Relaxed structures from a DFT study of the reaction N-H* + Mg(EtCp)2 → N-Mg(EtCp)* + EtCpH (first ligand exchange) on β-Si3N4(0001) with 6.0 NH2 and 6.0 NH per nm²

They can include metastable forms, forms that only their symmetry keeps from distorting, and reference structures, such as a clean host or a free molecule. Many lattices were held, and may come from another functional. Learned potentials proposed many of the starting structures, and made any amorphous part.

A slab (7 C, 53 H, 1 Mg, 69 N and 45 Si atoms), relaxed in r2SCAN+rVV10 with the first 60 atoms held:
175
Lattice="13.1581 0 0 -6.5791 11.3953 0 0 0 27.5" pbc="T T F"
H 10.907 0.976 6
H 6.859 1.361 6
H 1.971 1.461 6
H 4.328 4.775 6
H 0.28 5.159 6
H 8.55 5.26 6
H -2.251 8.573 6
H 6.859 8.958 6
H 1.971 9.058 6
H 4.546 1.866 6.36
H -0.657 2.727 6.36
H 9.269 3.005 6.359
H -2.033 5.664 6.36
H 5.922 6.525 6.36
H 2.689 6.803 6.359
H 4.546 9.463 6.36
H -0.657 10.323 6.36
H -3.89 10.602 6.359
N 8.772 0 7.197
Si 10.487 0.212 7.197
Si 7.731 1.379 7.197
Si 1.52 2.207 7.197
N -0.203 2.392 7.197
N 4.609 2.426 7.197
N 8.752 2.779 7.197
N 2.193 3.798 7.197
Si 3.908 4.011 7.197
Si 1.152 5.177 7.197
Si 8.099 6.006 7.197
N -1.97 6.225 7.197
N 6.376 6.191 7.197
N 2.173 6.577 7.197
N -4.386 7.597 7.197
Si -2.672 7.809 7.197
Si 7.731 8.975 7.197
Si 1.52 9.804 7.197
N -0.203 9.989 7.197
N 4.609 10.023 7.197
N -4.406 10.375 7.197
N 4.386 0 8.649
N 10.985 1.02 8.649
N 1.97 1.372 8.649
N 6.783 1.406 8.649
Si 5.059 1.591 8.649
Si -1.152 2.42 8.649
Si 9.251 3.586 8.649
N -2.193 3.799 8.649
N 4.406 4.818 8.649
N 0.203 5.205 8.649
N 8.549 5.171 8.649
Si -1.52 5.389 8.649
Si 5.427 6.218 8.649
Si 2.672 7.384 8.649
N 4.386 7.597 8.649
N -2.173 8.617 8.649
N 1.97 8.969 8.649
N 6.782 9.003 8.649
Si 5.059 9.188 8.649
Si -1.152 10.017 8.649
Si -3.908 11.183 8.649
N 8.772 -0.001 10.128
Si 10.488 0.198 10.09
Si 7.736 1.386 10.099
Si 1.506 2.205 10.104
N -0.22 2.39 10.098
N 4.613 2.41 10.093
N 8.76 2.79 10.097
N 2.191 3.795 10.13
Si 3.911 3.997 10.1
Si 1.161 5.189 10.102
Si 8.085 6.01 10.1
N -1.962 6.213 10.094
N 6.359 6.186 10.096
N 2.179 6.591 10.096
N -4.386 7.599 10.128
Si -2.665 7.799 10.102
Si 7.74 8.988 10.099
Si 1.504 9.801 10.108
N -0.22 9.988 10.097
N 4.623 10.014 10.089
N -4.398 10.39 10.096
N 10.979 1.017 11.541
N 6.788 1.411 11.545
Si 9.25 3.609 11.547
Si 5.078 9.174 11.542
N 1.943 1.37 11.561
Si 5.068 1.583 11.554
Si -1.163 2.415 11.558
N -2.191 3.804 11.647
N 4.403 4.798 11.555
N 0.215 5.21 11.554
N 8.542 5.185 11.554
Si -1.5 5.389 11.552
Si 5.408 6.201 11.555
Si 2.658 7.408 11.561
N 4.383 7.593 11.644
N -2.171 8.598 11.557
N 1.957 8.982 11.557
N 6.797 9.01 11.553
Si -1.153 9.998 11.567
Si -3.912 11.195 11.56
N -2.192 11.388 11.656
N 4.545 2.452 12.93
N 8.732 2.735 12.92
N 6.417 6.206 12.937
N -2.011 6.253 12.936
N 2.155 6.532 12.938
N 4.569 10.047 12.915
N -4.407 10.316 12.943
Si 10.454 0.203 12.958
Si 7.702 1.374 13.013
Si 1.521 2.2 13.027
N -0.184 2.387 12.961
Si 3.878 4.025 13.017
Si 1.137 5.167 13.023
Si 8.11 6.011 13.013
Si -2.677 7.824 13.022
Si 7.722 8.953 13.018
N -0.15 9.979 12.952
Si 1.55 9.763 13.073
N 8.753 0.018 13.167
N 2.173 3.792 13.18
N -4.381 7.593 13.183
H 4.121 1.816 13.607
H -0.512 3.068 13.648
H -2.35 5.613 13.65
H 6.082 6.891 13.617
H 4.06 9.418 13.553
H -3.644 10.267 13.62
H 2.873 6.544 13.661
H -0.504 10.629 13.653
H 9.147 3.103 13.767
N 6.711 1.339 14.412
N 2.096 1.374 14.431
N 4.316 4.92 14.425
N 0.135 5.092 14.436
N -2.241 8.716 14.435
N 6.712 8.864 14.414
H 5.997 2.046 14.519
N 8.615 5.164 14.453
N 2.224 9.18 14.501
H 5.987 9.559 14.524
H 1.807 0.415 14.567
N 10.889 0.739 14.582
H 5.291 5.15 14.559
H -0.458 5.895 14.604
H -1.258 8.888 14.598
H 11.893 0.739 14.747
H 8.007 4.407 14.745
H 10.562 1.664 14.848
H 2.03 8.231 14.79
H 8.746 5.795 15.234
H 7.127 1.066 15.293
H 2.047 1.907 15.289
H 3.882 4.609 15.284
H 0.657 4.863 15.273
H -2.707 8.422 15.284
H 7.186 8.666 15.285
Mg 2.812 10.748 15.604
H 0.597 7.987 16.51
H -0.499 10.253 16.544
H 7.501 1.264 17.265
H -0.985 7.939 17.306
C 8.242 0.48 17.376
C 0.031 8.339 17.378
C 0.016 9.862 17.432
H 10.147 1.635 17.548
C 1.378 10.489 17.535
C 9.633 0.683 17.576
C 2.604 9.844 17.807
C 3.64 10.819 17.825
H 2.742 8.781 17.951
H 4.688 10.63 18.021
H 0.489 7.916 18.276
H -0.593 10.184 18.288
